compound; space group; method; average volume of manganese atoms by Bader partitioning [Å³]; average volume of scandium atoms by Bader partitioning [Å³]; average volume of gallium atoms by Bader partitioning [Å³]; average volume of sulfur atoms by Bader partitioning [Å³]
GaMnS4Sc; Pnma, orthorhombic; DFT (r2SCAN); 11.5; 10.4; 12.4; 27.5